* TaZr3C2N2 in P-6m2: PBEsol+SOC (remark: doubtful: it includes the strain energy of another functional's geometry) heat of formation -1.3 eV atom⁻¹